First-principles data

r2SCAN predicts that the (110) surface plane of Au-Cu compound AuCu2 [I4/mmm, no. 139] (4.3 Å thin film) has an average nearest-neighbor distance ⟨dNN⟩ of 2.500 Å, a z_max − z_min of the slab's atomic positions of 2.326 Å and a smallest interatomic separation of 2.425 Å.

HSE06 gives the (100) surface of LuAgTe2 [P-421m] (3.4 Å film) an average nearest-neighbor distance ⟨dNN⟩ of 2.742 Å, a z_max − z_min of the slab's atomic positions of 2.933 Å and a smallest interatomic separation of 2.642 Å.

PBEsol predicts that the (001) surface plane of europium orthovanadate (EuVO4) [I4_1/a, no. 88] (11.3 Å thin film) has an average nearest-neighbor distance ⟨dNN⟩ of 1.818 Å, a z_max − z_min of the slab's atomic positions of 10.27 Å and a smallest interatomic separation of 1.681 Å.

r2SCAN gives the (010) surface of Ga6PAs5 [Cm] (11.9 Å film) an average nearest-neighbor distance ⟨dNN⟩ of 2.404 Å, a z_max − z_min of the slab's atomic positions of 10.46 Å and a smallest interatomic separation of 2.342 Å.

r2SCAN predicts that the (100) surface of Ba4PBiO [I4mm] (5.1 Å film) has an average nearest-neighbor distance ⟨dNN⟩ of 2.819 Å, a z_max − z_min of the slab's atomic positions of 4.849 Å and a smallest interatomic separation of 2.488 Å.

r2SCAN predicts that the (010) surface plane of Ga2SSeTe [Cc, no. 9] (10.3 Å thin film) has an average nearest-neighbor distance ⟨dNN⟩ of 2.342 Å, a z_max − z_min of the slab's atomic positions of 9.204 Å and a smallest interatomic separation of 2.085 Å.

PBEsol gives the (001) surface of Co5Pt6Ni [Immm] (11.3 Å film) an average nearest-neighbor distance ⟨dNN⟩ of 2.560 Å, a z_max − z_min of the slab's atomic positions of 9.393 Å and a smallest interatomic separation of 2.513 Å.

PBEsol gives the (100) surface plane of Hf-In compound Hf5In2 [C2/m, no. 12] (12.6 Å thin film) an average nearest-neighbor distance ⟨dNN⟩ of 2.989 Å, a z_max − z_min of the slab's atomic positions of 11.28 Å and a smallest interatomic separation of 2.915 Å.

HSE06 gives the (11-20) surface of Cd4HgS4Se [R3m] (6.2 Å film) an average nearest-neighbor distance ⟨dNN⟩ of 2.498 Å, a z_max − z_min of the slab's atomic positions of 4.704 Å and a smallest interatomic separation of 2.451 Å.

r2SCAN+D3(BJ) gives a sheet of GeP [R-3m] (2 layers) an average nearest-neighbor distance ⟨dNN⟩ of 2.336 Å, a thickness d from the bottommost to the topmost atom of 12.20 Å and an average interlayer distance d of 7.667 Å.

r2SCAN gives the (100) surface plane of Rh-Pt compound RhPt3 [I4/mmm, no. 139] (3.9 Å thin film) an average nearest-neighbor distance ⟨dNN⟩ of 2.643 Å, a z_max − z_min of the slab's atomic positions of 1.886 Å and a smallest interatomic separation of 2.635 Å.

r2SCAN predicts that the (100) surface of LaRuAsO [P4/nmm] (8.2 Å film) has an average nearest-neighbor distance ⟨dNN⟩ of 2.344 Å, a z_max − z_min of the slab's atomic positions of 6.262 Å and a smallest interatomic separation of 2.290 Å.

r2SCAN gives the (10-10) surface plane of Ta-Ag-Al compound Ta2AgAl3 [P6_3/mmc, no. 194] (13.4 Å thin film) an average nearest-neighbor distance ⟨dNN⟩ of 2.619 Å, a z_max − z_min of the slab's atomic positions of 12.57 Å and a smallest interatomic separation of 2.375 Å.

PBEsol gives the (010) surface of CrCo5 [Amm2] (4.9 Å film) an average nearest-neighbor distance ⟨dNN⟩ of 2.306 Å, a z_max − z_min of the slab's atomic positions of 3.514 Å and a smallest interatomic separation of 2.134 Å.

r2SCAN predicts that the (101) surface plane of hafnium titanium silicide HfTi2Si2 [P4/mbm, no. 127] (10.5 Å thin film) has an average nearest-neighbor distance ⟨dNN⟩ of 2.543 Å, a z_max − z_min of the slab's atomic positions of 9.751 Å and a smallest interatomic separation of 2.400 Å.

r2SCAN gives the (10-10) surface of LaNiAl4Ge2 [R-3m] (5.9 Å film) an average nearest-neighbor distance ⟨dNN⟩ of 2.501 Å, a z_max − z_min of the slab's atomic positions of 5.641 Å and a smallest interatomic separation of 2.303 Å.

r2SCAN predicts that the (100) surface plane of Pd-Au-Sn compound Pd4AuSn [C2/m, no. 12] (16.7 Å thin film) has an average nearest-neighbor distance ⟨dNN⟩ of 2.757 Å, a z_max − z_min of the slab's atomic positions of 15.23 Å and a smallest interatomic separation of 2.709 Å.

PBEsol predicts that a (100) film of BaAuSn (about 10 Å thick (on the ordered crystal's own axes), with Pb for the outermost Sn) has an average nearest-neighbor distance ⟨dNN⟩ of 2.988 Å, a thickness d from the bottommost to the topmost atom of 7.909 Å and a distance from a substituent to the closest unsubstituted atom of the slab of 2.871 Å.

r2SCAN gives the (11-20) surface plane of InGaNAs [R3m, no. 160] (3.7 Å thin film) an average nearest-neighbor distance ⟨dNN⟩ of 2.075 Å, a z_max − z_min of the slab's atomic positions of 3.207 Å and a smallest interatomic separation of 1.861 Å.

r2SCAN gives the (110) surface plane of Ni-Cu-Al compound NiCuAl2 [Fm-3m, no. 225] (8.2 Å thin film) an average nearest-neighbor distance ⟨dNN⟩ of 2.473 Å, a z_max − z_min of the slab's atomic positions of 6.315 Å and a smallest interatomic separation of 2.416 Å.

r2SCAN predicts that the (100) surface plane of Ta-Co-Al compound TaCo2Al5 [I4/mmm, no. 139] (7.8 Å thin film) has an average nearest-neighbor distance ⟨dNN⟩ of 2.455 Å, a z_max − z_min of the slab's atomic positions of 5.987 Å and a smallest interatomic separation of 2.332 Å.

r2SCAN predicts that the (10-10) surface plane of Ti-Ta-Zn compound Ti2TaZn6 [P6/mmm, no. 191] (18.9 Å thin film) has an average nearest-neighbor distance ⟨dNN⟩ of 2.567 Å, a z_max − z_min of the slab's atomic positions of 17.12 Å and a smallest interatomic separation of 2.411 Å.

PBEsol predicts that a thin (001)-oriented layer of barium tin copper selenide BaSnCuSe3 (≈9-Å-thick layer with the outermost Se substituted by Te, indices in the ordered crystal's lattice basis) has an average nearest-neighbor distance ⟨dNN⟩ of 2.732 Å, a thickness d from the bottommost to the topmost atom of 7.149 Å and a distance from a substituent to the closest unsubstituted atom of the slab of 2.613 Å.

HSE06 gives the (110) surface of SrCaMgP2 [Cmc21] (8.2 Å film) an average nearest-neighbor distance ⟨dNN⟩ of 2.642 Å, a z_max − z_min of the slab's atomic positions of 7.503 Å and a smallest interatomic separation of 2.464 Å.

PBEsol gives the (010) surface plane of SnSi3CGe3 [Amm2, no. 38] (20.6 Å thin film) an average nearest-neighbor distance ⟨dNN⟩ of 2.225 Å, a z_max − z_min of the slab's atomic positions of 21.01 Å and a smallest interatomic separation of 1.906 Å.

PBEsol predicts that a thin (100)-oriented layer of Sr-Au-Bi compound SrAuBi2 (≈7-Å-thick layer with the outermost Sr substituted by Ca, indices in the ordered crystal's lattice basis) has an average nearest-neighbor distance ⟨dNN⟩ of 3.032 Å, a thickness d from the bottommost to the topmost atom of 5.269 Å and a distance from a substituent to the closest unsubstituted atom of the slab of 3.175 Å.

HSE06 predicts that the (100) surface plane of zirconium tantalum nitride ZrTaN3 [Pnma, no. 62] (11.4 Å thin film) has an average nearest-neighbor distance ⟨dNN⟩ of 2.073 Å, a z_max − z_min of the slab's atomic positions of 10.62 Å and a smallest interatomic separation of 1.915 Å.

HSE06 gives the (10-10) surface plane of Zn6Se5Te [P31m, no. 157] (18.1 Å thin film) an average nearest-neighbor distance ⟨dNN⟩ of 2.454 Å, a z_max − z_min of the slab's atomic positions of 16.66 Å and a smallest interatomic separation of 2.371 Å.

PBEsol gives the (010) surface plane of Ca-Cu-Bi compound CaCuBi [Pnma, no. 62] (9.2 Å thin film) an average nearest-neighbor distance ⟨dNN⟩ of 2.773 Å, a z_max − z_min of the slab's atomic positions of 7.297 Å and a smallest interatomic separation of 2.697 Å.

r2SCAN gives the (010) surface of La3Ga2Ge4 [C2/m] (8.5 Å film) an average nearest-neighbor distance ⟨dNN⟩ of 2.741 Å, a z_max − z_min of the slab's atomic positions of 6.999 Å and a smallest interatomic separation of 2.472 Å.

r2SCAN predicts that the (11-20) surface plane of Ge6SiC [R3m, no. 160] (9.5 Å thin film) has an average nearest-neighbor distance ⟨dNN⟩ of 2.232 Å, a z_max − z_min of the slab's atomic positions of 8.881 Å and a smallest interatomic separation of 1.781 Å.

PBEsol predicts that a (010) film of Mg5CdS6 (about 11 Å thick ({110} on the underlying cubic axes), with Te for the outermost S) has an average nearest-neighbor distance ⟨dNN⟩ of 2.573 Å, a thickness d from the bottommost to the topmost atom of 10.46 Å and a distance from a substituent to the closest unsubstituted atom of the slab of 2.774 Å.